First-principles data

Si, point defect S_Si, charge +2, Td symmetry, atom: the defect's S, with 4 Si as neighbours by PBEsol at r2SCAN's lattice => single-atom (Einstein) wavenumber (stiffest axis, with all other atoms held, 64-site cell, one k-point) 237 cm-1
GaAs, O_As–Mg_Ga complex, charge -2, Cs symmetry, atom: the defect's Mg, with 1 O, 3 As and 3 Ga as neighbours by DFT (r2SCAN) => single-atom (Einstein) wavenumber (stiffest axis, with all other atoms held) 327 cm-1, single-atom (Einstein) wavenumber (middle axis, with all other atoms held) 226 cm-1, single-atom (Einstein) wavenumber (softest axis, with all other atoms held) 193 cm-1
hexagonal BN, O_N–N_B complex, at the measured lattice, charge 0, Cs symmetry, atom: the defect's O, with 2 B as neighbours by DFT (r2SCAN) => single-atom (Einstein) wavenumber (stiffest axis, with all other atoms held) 930 cm-1, single-atom (Einstein) wavenumber (middle axis, with all other atoms held) 676 cm-1, single-atom (Einstein) wavenumber (softest axis, with all other atoms held) 384 cm-1
cubic diamond (C), V_C–N_C complex, charge -2, nearly C3v symmetry, atom: the defect's N, with 3 C as neighbours by HSE06 at r2SCAN's lattice => single-atom (Einstein) wavenumber (stiffest axis, with all other atoms held) 971 cm-1
A-La2O3, O_i–Si_La complex, charge -1, at a 4-fold site of O, C1 but nearly Cs symmetry, atom: the defect's Si, with 4 O as neighbours by DFT (r2SCAN) (remark: the structure may be metastable in r2SCAN) => single-atom (Einstein) wavenumber (stiffest axis, with all other atoms held) 648 cm-1, single-atom (Einstein) wavenumber (middle axis, with all other atoms held) 596 cm-1, single-atom (Einstein) wavenumber (softest axis, with all other atoms held) 591 cm-1
baddeleyite (ZrO2), C_O–C_O complex, charge +1, at a 3-fold site of O, C1 symmetry, atom: one of the defect's two C, with 1 C and 3 Zr as neighbours by DFT (r2SCAN) => single-atom (Einstein) wavenumber (stiffest axis, with all other atoms held) 1183 cm-1, single-atom (Einstein) wavenumber (middle axis, with all other atoms held) 533 cm-1, single-atom (Einstein) wavenumber (softest axis, with all other atoms held) 374 cm-1
4H-SiC [P63mc, hexagonal], P_C–Ga_Si complex, 4H polytype, charge 0, Cs symmetry, atom: the defect's P, with 3 Si and 1 Ga as neighbours by DFT (r2SCAN) => single-atom (Einstein) wavenumber (stiffest axis, with all other atoms held) 496 cm-1, single-atom (Einstein) wavenumber (middle axis, with all other atoms held) 490 cm-1, single-atom (Einstein) wavenumber (softest axis, with all other atoms held) 467 cm-1
HfO2 [Pca21], Zr on Hf's site next to interstitial H, charge -1, C1 symmetry, atom: the defect's H, with 2 Hf, 1 Zr and 5 O as neighbours by DFT (r2SCAN) => single-atom (Einstein) wavenumber (stiffest axis, with all other atoms held) 1557 cm-1, single-atom (Einstein) wavenumber (middle axis, with all other atoms held) 1326 cm-1, single-atom (Einstein) wavenumber (softest axis, with all other atoms held) 1063 cm-1